DFT results

Task: estimate the rev-vdW-DF2 on r2SCAN+rVV10 geometries result for the reaction Si-F + NH3 → Si-NH2 + HF of one molecule with one Si-F bond in fluorinated silica glass (SiOF) at 7 at.% F (simulated as Si₃₆F₈O₆₈) (at one 1.58 Å Si–F bond selected for a low product energy, attacked Si coordinated by 1 F and 3 O, leaving F by 1 Si) (remark: not checked against measurements; the glass is a bond-switching model).
Answer: energy of the molecule beside the bond before it reacts (relative to the free gas and the empty glass) -0.33 eV

Task: estimate the rev-vdW-DF2 on r2SCAN+rVV10 geometries result for the reaction Ge-O + H2O → Ge-OH + H-O of one molecule with one Ge-O bond in amorphous GeO2 (at one 1.77 Å bond picked for a low transition state and for a low product, with the attacked Ge bonded to 4 O, and the leaving O to 2 Ge at an angle of 114° to the bond) (remark: not checked against measurements; a learned potential made the glass).
Answer: energy of the molecule beside the bond before it reacts (relative to the free gas and the empty glass) -0.51 eV